{"formula": "NbCoGa2", "sg": "P4/mmm", "case": "on the lattice of VCoGa2", "xc": "PBEsol+DMFT", "largest lasting moment of a d shell in the paramagnet [μB]": 0.235, "largest instantaneous moment of a d shell [μB]": 1.699, "mass enhancement of the quasiparticles": 1.396}
{"formula": "ZrMo3CN3", "sg": "P3m1", "case": "on the lattice of TiMo3CN3", "xc": "PBEsol+DMFT", "largest lasting moment of a d shell in the paramagnet [μB]": 0.094, "largest instantaneous moment of a d shell [μB]": 1.699, "mass enhancement of the quasiparticles": 1.080}
{"formula": "hexagonal MoSe4Ti", "sg": "P-6m2", "xc": "PBEsol+DMFT", "largest lasting moment of a d shell in the paramagnet [μB]": 0.079, "largest instantaneous moment of a d shell [μB]": 1.770, "mass enhancement of the quasiparticles": 1.102}
{"formula": "TaCr2C2N", "sg": "Amm2", "xc": "PBEsol+DMFT", "largest lasting moment of a d shell in the paramagnet [μB]": 0.129, "largest instantaneous moment of a d shell [μB]": 1.861, "mass enhancement of the quasiparticles": 1.194}
{"formula": "orthorhombic MnPt5", "sg": "Cmmm", "case": "+1% biaxial strain in the (010) plane", "xc": "PBEsol+DMFT", "largest lasting moment of a d shell in the paramagnet [μB]": 3.975, "largest instantaneous moment of a d shell [μB]": 4.075}
{"formula": "tetragonal Co3Ir3MoTi", "sg": "P-4m2", "xc": "PBEsol+DMFT", "largest lasting moment of a d shell in the paramagnet [μB]": 0.321, "largest instantaneous moment of a d shell [μB]": 1.753, "mass enhancement of the quasiparticles": 1.366}
{"formula": "trigonal S2Se2SnV", "sg": "P-3m1", "case": "+2% biaxial strain in the (0001) plane, other dimensions held", "xc": "PBEsol+DMFT", "largest lasting moment of a d shell in the paramagnet [μB]": 1.072, "largest instantaneous moment of a d shell [μB]": 2.015, "mass enhancement of the quasiparticles": 2.037}
{"formula": "orthorhombic O3PdSr2", "sg": "Immm", "xc": "PBEsol+DMFT", "largest lasting moment of a d shell in the paramagnet [μB]": 0.024, "largest instantaneous moment of a d shell [μB]": 0.819}